First-principles data

According to r2SCAN molecular dynamics, the recoil ejection of TiF from the surface of fluorinated anatase TiO2(101), with 5.2 terminal F and 5.2 bridging F per nm² (24.8 eV recoil along the outward surface normal applied to TiF as a unit, bridging ligands included, 5 Ti-O and 1 F-Ti surface bonds, Ti 2.80 Å beneath the topmost atom, 1.16 nm² supercell, T = 0 K, single MD trajectory, fragment taken as the kicked atoms with any ligands carried along, less any that detached) has a peak restoring force F_max on the ejecting fragment of 6.88 eV/Å and a rise of the departing fragment at the peak restoring force of 1.41 angstrom.
According to LAK on r2SCAN geometries, an O atom (bonded to 2 In and 1 Zn; 3.79 Å from the defect) at an O vacancy (charge +2; the missing O was bonded to 1 Ga and 2 Zn; nearest metals Zn at 2.1 Å, Ga at 2.1 Å, Zn at 2.9 Å, In at 2.9 Å and Ga at 3.1 Å) in a-InGaZnO4 model prepared by cooling at 3 K/ps (remark: such values missed their lab check; a learned potential made the glass; includes a lasting rearrangement of the glass) has an electric quadrupole coupling constant C_Q of the O-17 nucleus of 4.23 MHz.
According to DFT (r2SCAN), an O atom (bonded to 3 Ga; 2.38 Å from the defect) at interstitial H (charge +1; as a hydroxyl; nearest metals Ga at 2.3 Å, Ga at 2.4 Å, Ga at 2.4 Å, Ga at 2.5 Å and Ga at 2.9 Å) in am-Ga2O3 (remark: not checked against measurements; a learned potential made the glass; without the cell's charged background, about 0.2 eV higher per unit of positive charge; with the core hole its sign may differ) has an initial-state O 1s core-level shift (CLS) from the mean O binding energy in the defect-free film of -0.26 eV and an O 1s binding energy shift in the initial-state approximation, relative to the same atom without the defect of 0.54 eV.
According to r2SCAN on HSE06 geometries, the point defect Ta_Al in w-aluminum nitride (charge +1, spin 1/2, about Cs symmetry, nucleus: N with 3 Al at 1.89 to 1.90 Å and 1 Ta at 2.03 Å, 2.03 Å from the atom with the most spin) has an e²Qq/h (¹⁴N) of 0.52 MHz and an integrated spin magnetization in the atom's Voronoi volume of 0.063 electrons.
At the DFT (r2SCAN) level, an O atom (bonded to 4 In at 2.02 to 2.37 Å) in In-Ga-Zn oxide (amorphous, 2:1:1 metal atomic ratio) (quenched structure 8, no defects) (remark: such values missed their lab check; a learned potential made the glass) shows an electric quadrupole coupling constant C_Q of the O-17 nucleus of -2.25 MHz and a ηQ of 0.27.
According to DFT (r2SCAN), an O atom (bonded to 4 In; 3.88 Å from the defect) at interstitial H (charge -1; as a hydroxyl; nearest metals In at 2.6 Å, In at 2.7 Å, In at 2.7 Å, In at 2.9 Å and In at 3.5 Å) in am-In2O3 (remark: not checked against measurements; a learned potential made the glass; it may ionize in a larger cell; metals trap two of the electrons, and in HSE06 such forms are almost never as stable as charge +1; includes a lasting rearrangement of the glass; without the cell's charged background, about 0.2 eV higher per unit of positive charge; with the core hole its sign may differ) has an initial-state O 1s core-level shift (CLS) from the mean O binding energy in the defect-free film of 0.83 eV and an O 1s binding energy shift in the initial-state approximation, relative to the same atom without the defect of 0.01 eV.
According to BEEF-vdW on rescaled rev-vdW-DF2 geometries, subsurface H interstitial in Ti(0001) (H: 1.9 at./nm², strongest-binding site ≤ 2.15 Å deep) (remark: the same calculation in rev-vdW-DF2 missed its lab check on pure metals; magnetic, but relaxed without spin) has an E_abs(H) vs. ½ H2(g) (exothermic if < 0) of -0.28 eV and a ΔE relative to on-surface H of 0.70 eV.
At the HSE06 (relaxed in HSE06) + transition-state theory with r2SCAN prefactors level, substitutional F on the O site in amorphous Ga-Zn-O (Ga:Zn = 2:1) (site-averaged) (remark: a learned potential made the glass; not checked against measurements; a lower hop is often missed; one hop doesn't show how mobile it is) shows a decimal logarithm of the per-second rate for F hopping to another site over the lowest barrier, charge +1, at 100 °C of -8.1, a decimal logarithm of the per-second rate for F hopping to another site over the lowest barrier, charge +1, at 250 °C of -2.1 and a decimal logarithm of the per-second rate for F hopping to another site over the lowest barrier, charge +1, at 400 °C of 1.3.